Calculated properties

## PbAgAsS3 in P2_1/c, (0 0 1) surface, t_film = 10.8 Å
DFT (PBEsol) results
VBM depth below vacuum: 5.42 eV

## TaRu3Co2Al4 in Amm2, neutral Co vacancy (next to 8 Al, 4 Co and 2 Ru), 40-atom cell
r2SCAN meta-GGA results
remark: doubtful
electronic DOS in a window of about ±0.4 eV centered on the Fermi energy: 0.330 states/eV per atom
spin polarisation in the vicinity of the Fermi level: 8.46 %
cell spin magnetic moment: 1.414 Bohr magnetons
largest single-site spin moment (m_max): 0.959 Bohr magnetons

## InGeTe3 in R-3, two-dimensional structure, 2-layer stack
HSE06+D3 results
cleavage energy E_cl: 0.22 J/m^2

## Ta2Nb2AsP7 in P1
r2SCAN meta-GGA results
bulk modulus B: 162 GPa

## ZnCsAs in P6_3/mmc, Zn_As^0, 24-atom host supercell, chemical potentials taken from the elemental phases
r2SCAN meta-GGA results
E_f: 2.72 eV

## MgCa2Sr2 in I4/mmm
PET-OMAD-S (machine-learned potential) results
remark: without LO-TO splitting
highest phonon wavenumber at q = 0 (without LO–TO splitting): 163 cm-1

## CrNaCs2F6 in Fm-3m, (1 1 0) surface, t_film = 12.2 Å
LDA+U results
remark: doubtful: it includes the strain energy of another functional's geometry
surface energy per unit area: 0.57 J/m^2

## LiRbTe in P4/nmm, V_Te^0, 48-atom simulation cell
AM05 results
calculated widest DOS gap near the Fermi level E_F: 1.590 eV
calculated gap between the highest occupied and lowest unoccupied levels: 0.864 eV